Computed values

crystal; case; functional; remark; result
initially bare TiN(100), then modified (added O: 11.2 per nm²); recoil ejection of O from the surface, kick along the outward normal to the O atom, which has 2 O-Ti bonds to the surface and is outermost, 0.71 nm² cell at 0 K, one trajectory after a recoil of 10.04 eV; r2SCAN molecular dynamics; -; local magnetic moment in the atomic spheres of the O at 67.96 fs 1.31 Bohr magnetons
rearranged form of fluorinated β-Ga2O3(010), with terminal F and bridging F; recoil ejection of O from the surface, PKA: O with 4 O–Ga bonds to the surface, depth from topmost atom: 3.01 Å, E_PKA = 11.9 eV, direction: outward normal, cell: 1.37 nm², temperature: 0 K, one trajectory; r2SCAN molecular dynamics; -; "local magnetic moment in the atomic spheres of the O at 4.58 fs 0.00 Bohr magnetons; local magnetic moment in the atomic spheres of the O at 9.69 fs 0.00 Bohr magnetons; local magnetic moment in the atomic spheres of the O at 15.37 fs 0.00 Bohr magnetons; local magnetic moment in the atomic spheres of the O at 23.47 fs 1.12 Bohr magnetons; local magnetic moment in the atomic spheres of the O at 34 fs 1.40 Bohr magnetons; local magnetic moment in the atomic spheres of the O at 47.88 fs 1.43 Bohr magnetons"
chlorinated rutile TiO2(110), with 2.6 terminal Cl and 2.6 bridging Cl per nm²; recoil ejection of O from the surface, PKA: O with 2 O–Ti bonds to the surface, depth from topmost atom: 1.26 Å, E_PKA = 8.582 eV, direction: outward normal, cell: 1.15 nm², temperature: 0 K, one trajectory; r2SCAN molecular dynamics; -; "local magnetic moment in the atomic spheres of the O at 5.53 fs 0.00 Bohr magnetons; local magnetic moment in the atomic spheres of the O at 12.59 fs 0.84 Bohr magnetons; local magnetic moment in the atomic spheres of the O at 22.21 fs 1.02 Bohr magnetons; local magnetic moment in the atomic spheres of the O at 33.07 fs 1.23 Bohr magnetons; local magnetic moment in the atomic spheres of the O at 50.27 fs 1.42 Bohr magnetons"
adsorbate-free monoclinic ZrO2(-111); recoil ejection of O from the surface, PKA: outermost O, 2 O-Zr bonds to the surface, recoil energy 16.78 eV at polar angle 50° from the outward normal, random unblocked azimuth, 1.33 nm² cell, 0 K, single MD trajectory; r2SCAN molecular dynamics; -; "local magnetic moment in the atomic spheres of the O at 5.82 fs 0.00 Bohr magnetons; local magnetic moment in the atomic spheres of the O at 12.09 fs 0.00 Bohr magnetons; local magnetic moment in the atomic spheres of the O at 18.98 fs 0.77 Bohr magnetons; local magnetic moment in the atomic spheres of the O at 28.28 fs 0.92 Bohr magnetons; local magnetic moment in the atomic spheres of the O at 40.44 fs 1.08 Bohr magnetons; local magnetic moment in the atomic spheres of the O at 54.45 fs 1.18 Bohr magnetons"
amorphous Si2N2O surface with 1.7 nm⁻² NH2, 3.4 nm⁻² OH and 3.4 nm⁻² NH; recoil ejection of O from the surface, PKA: O with 2 O–Si bonds to the surface, depth from topmost atom: 2.79 Å, E_PKA = 17.06 eV, direction: outward normal, cell: 1.18 nm², temperature: 0 K, one trajectory; r2SCAN molecular dynamics; a learned potential made the glass; "local magnetic moment in the atomic spheres of the O at 43.6 fs 1.37 Bohr magnetons; local magnetic moment in the atomic spheres of the O at 52.6 fs 1.43 Bohr magnetons"